When the reaction HCOOH* → HCOO* + H* on Mo(321) precovered with 3.0 (CH3)3CN per nm² (1.67 nm² cell) is calculated with harmonic transition-state theory on optB88-vdW//rev-vdW-DF2 (remark: the same calculation in rev-vdW-DF2 missed its lab check on clean surfaces' barriers; the layer rearranges into a lower form than its reference; the layer has a lower arrangement that the search missed; counts from the reactant's rearranged layer; the search may have missed a lower arrangement of the layer), the base-10 logarithm of the forward reaction rate constant in s⁻¹ at 200 °C is 8.8, the base-10 logarithm of the forward reaction rate constant in s⁻¹ at 300 °C is 9.6 and the base-10 logarithm of the forward reaction rate constant in s⁻¹ at 400 °C is 10.1.
We ran harmonic transition-state theory on r2SCAN+rVV10//rev-vdW-DF2 on the step NH3* → NH2* + H* on p-cymene-precovered Ru(10-15) (0.6 p-cymene/nm²) (1.69 nm² cell, cymene: p-cymene) (remark: the same calculation in rev-vdW-DF2 missed its lab check on clean surfaces' barriers; the barrier may be too high, as the path starts above the reactants' lowest state; the search may have missed a lower arrangement of the layer) and found that its base-10 logarithm of the forward reaction rate constant in s⁻¹ at 200 °C is 4.5, its base-10 logarithm of the forward reaction rate constant in s⁻¹ at 300 °C is 5.9, its base-10 logarithm of the forward reaction rate constant in s⁻¹ at 400 °C is 6.9 and its log10 of the reverse rate coefficient in s⁻¹ per surface site at 300 °C, for unit coverages of the reacting species is -2.2.
When Hf(NH3)F2(a) → HfF2(a) + NH3(a), HfN(100), Hf/N termination is calculated with harmonic transition-state theory on RPBE//rev-vdW-DF2, the base-10 logarithm of the forward reaction rate constant in s⁻¹ at 200 °C is 2.9, the base-10 logarithm of the forward reaction rate constant in s⁻¹ at 300 °C is 4.6, the base-10 logarithm of the forward reaction rate constant in s⁻¹ at 400 °C is 5.8 and the log10 of the reverse rate coefficient in s⁻¹ per surface site at 300 °C, for unit coverages of the reacting species is 7.2.
We ran harmonic transition-state theory on r2SCAN+rVV10//rev-vdW-DF2 on the conversion of the adsorbed aluminum complex Al(acac)(CH3) to Al(CH3)* and acac* on RuAl(110) terminated by a plane of aluminum and ruthenium atoms (acac: acetylacetonate) (remark: the same calculation in rev-vdW-DF2 missed its lab check on barriers; DFT didn't follow the whole path; the slab's lower magnetic state isn't used) and found that its base-10 logarithm of the forward reaction rate constant in s⁻¹ at 200 °C is 4.9, its base-10 logarithm of the forward reaction rate constant in s⁻¹ at 300 °C is 6.5, its base-10 logarithm of the forward reaction rate constant in s⁻¹ at 400 °C is 7.6 and its log10 of the reverse rate coefficient in s⁻¹ per surface site at 300 °C, for unit coverages of the reacting species is 11.1.
We ran harmonic transition-state theory on optB88-vdW//rev-vdW-DF2 on the reaction Zn(C2H5)2* + WCl6* → Zn(C2H5)2Cl* + WCl5* on W(110) (remark: the same calculation in rev-vdW-DF2 missed its lab check on barriers; only an estimate, as no saddle converged) and found that its log10 k_fwd (s⁻¹ per site, unit coverages) at 200 °C is 6.7, its log10 k_fwd (s⁻¹ per site, unit coverages) at 300 °C is 7.7 and its log10 k_fwd (s⁻¹ per site, unit coverages) at 400 °C is 8.4.
When the reaction Zr(CH3)2Cp2* → Zr(CH3)2(Cp)* + (Cp)* on Al-terminated D023-ZrAl3(110) is calculated with harmonic transition-state theory on optB88-vdW//rev-vdW-DF2 (remark: the same calculation in rev-vdW-DF2 missed its lab check on barriers; the barrier may be far too high, as the path may not begin at the reactant's lowest pose; the saddle is mainly another motion than the bond's breaking), the base-10 logarithm of the forward reaction rate constant in s⁻¹ at 200 °C is -0.4, the base-10 logarithm of the forward reaction rate constant in s⁻¹ at 300 °C is 1.9, the base-10 logarithm of the forward reaction rate constant in s⁻¹ at 400 °C is 3.5, the log10 of the reverse rate coefficient in s⁻¹ per surface site at 300 °C, for unit coverages of the reacting species is -4.8 and the log10 of the reaction probability per gas-surface collision at 300 °C is -9.6.
We ran harmonic transition-state theory on rev-vdW-DF2 on the reaction CH3OH* → CH2OH* + H* on Al-terminated NiAl(100) (remark: this method missed its lab check on barriers) and found that its base-10 logarithm of the forward reaction rate constant in s⁻¹ at 200 °C is 1.0, its base-10 logarithm of the forward reaction rate constant in s⁻¹ at 300 °C is 2.9, its base-10 logarithm of the forward reaction rate constant in s⁻¹ at 400 °C is 4.2, its log10 of the reverse rate coefficient in s⁻¹ per surface site at 300 °C, for unit coverages of the reacting species is -3.0 and its log10 of the reaction probability per gas-surface collision at 300 °C is -4.7.
When the surface reaction cyclo[C(CH3)CH2CH2CH2CH2](ads) → cyclo[C(CH3)CH2CH2CH2CH](ads) + H(ads) on Rh(100) is calculated with harmonic transition-state theory on rev-vdW-DF2 (remark: this method missed its lab check on barriers), the base-10 logarithm of the forward reaction rate constant in s⁻¹ at 200 °C is 12.3, the base-10 logarithm of the forward reaction rate constant in s⁻¹ at 300 °C is 12.4, the base-10 logarithm of the forward reaction rate constant in s⁻¹ at 400 °C is 12.5 and the log10 of the reverse rate coefficient in s⁻¹ per surface site at 300 °C, for unit coverages of the reacting species is 6.7.
We ran harmonic transition-state theory on RPBE//rev-vdW-DF2 on HCOOH(a) → CHOH(a) + O(a) on the Ir(111) surface with a preadsorbed chlorine density of 7.8 atoms/nm² (supercell area of 1.03 nm²) (remark: the layer rearranges into a higher form than its reference, and a lower one may exist; the search may have missed a lower arrangement of the layer) and found that its base-10 logarithm of the forward reaction rate constant in s⁻¹ at 200 °C is -16.5, its base-10 logarithm of the forward reaction rate constant in s⁻¹ at 300 °C is -11.9, its base-10 logarithm of the forward reaction rate constant in s⁻¹ at 400 °C is -8.6, its log10 of the reverse rate coefficient in s⁻¹ per surface site at 300 °C, for unit coverages of the reacting species is 6.0 and its log10 of the reactive sticking coefficient at 300 °C, neglecting site blocking by the layer is -28.2.
When the reaction Al(CH3CH(CH2)CH3)2(iPr-amd)* → Al(CH3CH(CH2)CH3)(iPr-amd)* + CH3CH(CH2)CH3* on Al/Cu-terminated θ-CuAl2(101) (iPr-amd: N,N'-diisopropylacetamidinate) is calculated with harmonic transition-state theory on rev-vdW-DF2 (remark: this method missed its lab check on barriers), the base-10 logarithm of the forward reaction rate constant in s⁻¹ at 200 °C is 7.1, the base-10 logarithm of the forward reaction rate constant in s⁻¹ at 300 °C is 8.0, the base-10 logarithm of the forward reaction rate constant in s⁻¹ at 400 °C is 8.7, the log10 of the reverse rate coefficient in s⁻¹ per surface site at 300 °C, for unit coverages of the reacting species is 1.0 and the log10 of the reaction probability per gas-surface collision at 300 °C is -2.9.
We ran harmonic transition-state theory on r2SCAN+rVV10//rev-vdW-DF2 on the elementary step *SiH2F → *SiHF + *H on the Ni/Si-terminated (010) facet of NiSi in the cell setting with b < a < c (remark: the same calculation in rev-vdW-DF2 missed its lab check on barriers; a bond is so stretched that an adsorbate may be little more than its pieces; the saddle has no imaginary mode on a rigid slab; the barrier may be too low, as DFT didn't follow the whole path) and found that its base-10 logarithm of the forward reaction rate constant in s⁻¹ at 200 °C is 10.2, its base-10 logarithm of the forward reaction rate constant in s⁻¹ at 300 °C is 10.7 and its base-10 logarithm of the forward reaction rate constant in s⁻¹ at 400 °C is 11.0.
We ran harmonic transition-state theory on optB88-vdW//rev-vdW-DF2 on SiHCl3* scission to SiHCl2* + Cl* over Ni-terminated δ-phase Ni2Si (100) (lattice axes b < a < c) carrying 5.7 preadsorbed CO per nm² (supercell area of 1.05 nm²) (remark: the same calculation in rev-vdW-DF2 missed its lab check on clean surfaces' barriers; the layer rearranges into a higher form than its reference, and a lower one may exist; it may split as it lands; the saddle has no imaginary mode on a rigid slab; the barrier may be too low, as DFT didn't follow the whole path) and found that its base-10 logarithm of the forward reaction rate constant in s⁻¹ at 200 °C is 7.2, its base-10 logarithm of the forward reaction rate constant in s⁻¹ at 300 °C is 8.1 and its base-10 logarithm of the forward reaction rate constant in s⁻¹ at 400 °C is 8.7.
We ran harmonic transition-state theory on optB88-vdW//rev-vdW-DF2 on the reaction CH3C* → CH3* + C* on Al/Cu-terminated η2-CuAl(001) (axes b < c < a) (remark: the same calculation in rev-vdW-DF2 missed its lab check on barriers) and found that its base-10 logarithm of the forward reaction rate constant in s⁻¹ at 200 °C is -5.5, its base-10 logarithm of the forward reaction rate constant in s⁻¹ at 300 °C is -2.3, its base-10 logarithm of the forward reaction rate constant in s⁻¹ at 400 °C is 0.0 and its log10 of the reverse rate coefficient in s⁻¹ per surface site at 300 °C, for unit coverages of the reacting species is -2.0.
We ran harmonic transition-state theory on RPBE//rev-vdW-DF2 on dissociation of adsorbed Si2Cl6 into 2 adsorbed SiCl3 on the Si-terminated CoSi2(111) surface precovered with 5.4 Co per nm² (supercell area of 1.12 nm²) (remark: the path may rise further; only an estimate, as no saddle converged; may be too fast, as any rise to the separated fragments isn't counted; the reactant is unbound in this method, so this means little) and found that its base-10 logarithm of the forward reaction rate constant in s⁻¹ at 200 °C is 11.2, its base-10 logarithm of the forward reaction rate constant in s⁻¹ at 300 °C is 11.4 and its base-10 logarithm of the forward reaction rate constant in s⁻¹ at 400 °C is 11.5.
When SiBr2* → SiBr* + Br* on Si-terminated HfSi(210) (b < c < a) is calculated with harmonic transition-state theory on rev-vdW-DF2 (remark: this method missed its lab check on barriers), the base-10 logarithm of the forward reaction rate constant in s⁻¹ at 200 °C is 11.6, the base-10 logarithm of the forward reaction rate constant in s⁻¹ at 300 °C is 11.8, the base-10 logarithm of the forward reaction rate constant in s⁻¹ at 400 °C is 11.9, the log10 of the reverse rate coefficient in s⁻¹ per surface site at 300 °C, for unit coverages of the reacting species is 10.0 and the log10 of the reaction probability per gas-surface collision at 300 °C is 0.0.
When Al(C2H5)3* → Al(C2H5)2* + C2H5* on Cp-precovered (2.5 nm⁻²) Al/Sc-terminated Al3Sc(111) (supercell area of 2.03 nm²) is calculated with harmonic transition-state theory on RPBE//rev-vdW-DF2 (remark: the surface itself rearranges; may be too fast, as any rise to the separated fragments isn't counted; the reactant is unbound in this method, so this means little), the base-10 logarithm of the forward reaction rate constant in s⁻¹ at 200 °C is 6.1, the base-10 logarithm of the forward reaction rate constant in s⁻¹ at 300 °C is 7.2 and the base-10 logarithm of the forward reaction rate constant in s⁻¹ at 400 °C is 7.9.